Simulation summary

ferroelectric lithium tantalate (R3c, #161), +3% [0001] uniaxial strain, lateral dimensions fixed by r²SCAN -> strain energy 8.125 meV per atom, uniaxial stress (+ tensile, − compressive) 8.095 GPa
GeSi7 (I-42m, #121), +3% isotropic strain within the (001) plane by PET-MAD-S 1.6 (machine-learned potential) -> strain energy 15.93 meV per atom, mean in-plane normal stress in the tension-positive convention 4.048 GPa
Ni5Al3 (Cmmm, #65), +1% isotropic strain within the (010) plane by EAM (force field) -> strain energy 2.000 meV per atom, mean in-plane normal stress in the tension-positive convention 2.824 GPa
iron palladium (I41/amd, #141), +0.5% isotropic strain within the (001) plane by PET-OMat-S (machine-learned potential) -> strain energy 0.381 meV per atom, mean in-plane normal stress in the tension-positive convention 0.863 GPa
SrBeSbH (P3m1, #156), +3% [0001] uniaxial strain, lateral dimensions fixed by GGA-PBEsol -> strain energy 3.823 meV per atom, uniaxial stress (+ tensile, − compressive) 2.229 GPa
TaMnIrAl (F-43m), +1.5% uniaxial strain along [111] by MACE-MPA-0 (machine-learned potential) -> strain energy 3.004 meV per atom, uniaxial stress (+ tensile, − compressive) 4.432 GPa
Y2BiO2 (I4/mmm), +3% uniaxial strain along [100] by PET-OMat-S (machine-learned potential) -> strain energy 5.653 meV per atom, uniaxial stress (+ tensile, − compressive) 2.979 GPa
Sc2InN3 (Immm, #71), +3% [100] uniaxial strain by GGA-PBEsol -> strain energy 10.62 meV per atom, uniaxial stress (+ tensile, − compressive) 9.719 GPa
CsKCd2SPo2 (Cm, #8), +2.4% isotropic strain within the (001) plane by rev-vdW-DF2 -> strain energy 3.722 meV per atom, mean in-plane normal stress in the tension-positive convention 0.642 GPa
SrAl2Te4 (I422, #97), -2.25% (001) biaxial strain, out-of-plane dimension fixed by r2SCAN-L -> strain energy 7.005 meV per atom, mean in-plane normal stress in the tension-positive convention -1.439 GPa
ZnSiN2 (I-42d), +2% biaxial strain in the (110) plane by mBEEF -> strain energy 11.92 meV per atom, mean in-plane normal stress in the tension-positive convention 8.787 GPa
MgY2F8 (C2/m, #12), +3% [010] uniaxial strain, lateral dimensions fixed by r2SCAN+D3(BJ)-ATM -> strain energy 7.695 meV per atom, uniaxial stress (+ tensile, − compressive) 6.178 GPa